Computed values

Q: What does r2SCAN+D3(BJ) give for C10H12As2O8S2 in P-1?
A: The electron band mass is 1.42 m₀.

Task: estimate the GLLB-SC result for Pb2Ti4O9F2 in C2/m (biaxially strained by +2% in the (010) plane).
Answer: electron band mass 1.88 m₀

Q: What does rSCAN give for alpha-V2O5 (+3% [001]/[010] shear strain)?
A: The electron band mass is 2.73 m₀.

Q: What does rMS-RPBEl give for CI2OS in P2_1/c (remark: doubtful)?
A: The electron band mass is 0.78 m₀.

Task: estimate the r2SCAN result for SrTiF6 in R-3m.
Answer: electron band mass 5.05 m₀

Q: What does OFR2 give for zinc blende SiGe ([001] axis strained uniaxially by -1%)?
A: The electron band mass is 0.27 m₀.

Task: estimate the PBEsol result for MgZn4SSe4 in R3m.
Answer: electron band mass 0.12 m₀

Task: estimate the LDA result for MgZrRhIn in F-43m.
Answer: electron band mass 0.71 m₀

Task: estimate the r2SCAN result for LaScAg2Cd2P4 in P3m1.
Answer: electron band mass 0.53 m₀

Task: estimate the TASK result for C2H12N12O4 in C2/c (under 1 GPa).
Answer: electron band mass 7.04 m₀

Q: What does rev-vdW-DF2 give for Zn3S2Se in R3m?
A: The electron band mass is 0.14 m₀.

Q: What does LDA give for Sc2Zn2O5 in P-3m1?
A: The electron band mass is 0.47 m₀.

Q: What does PBEsol give for AlGa3O6 in R3 (biaxially strained by +2% in the (0001) plane)?
A: The electron band mass is 0.25 m₀.

Task: estimate the PBEsol result for KPH in P1 ([100] axis strained uniaxially by -1.5%).
Answer: electron band mass 0.48 m₀

Q: What does MS-PBEl give for ZnSnSSe in P6_3mc (biaxially strained by -0.5% in the (0001) plane)?
A: The electron band mass is 0.45 m₀.

Task: estimate the r2SCAN result for KGaBr6 in P1 (-3% uniaxial strain along [001]) (remark: doubtful: the k-points may have missed a band edge, or a crossing of bands).
Answer: electron band mass 2.76 m₀

Q: What does r2SCAN+D3(BJ) give for Hf3SSe5 in P31m?
A: The electron band mass is 0.51 m₀.

Task: estimate the LAK result for KH2PO3S in Cm.
Answer: electron band mass 0.44 m₀

Task: estimate the HSE06 result for MgGeAs2 in I-42d.
Answer: electron band mass 0.10 m₀

Q: What does optB86b-vdW give for ZrS3 in Cmcm (at 3 GPa)?
A: The electron band mass is 0.75 m₀.

Task: estimate the r2SCAN result for BiTaO4 in P-4m2.
Answer: electron band mass 0.87 m₀

Q: What does r2SCAN+D4 give for C2H9N4O4P in Cc (under 2 GPa) (remark: doubtful)?
A: The electron band mass is 3.75 m₀.

Task: estimate the PBEsol result for Li6AsBi in P-6m2 (remark: doubtful: the gap is so narrow that the bands may be inverted).
Answer: electron band mass 0.28 m₀

Task: estimate the HSE06+D3 result for C8H6Cl2N2 in Pca2_1.
Answer: electron band mass 2.16 m₀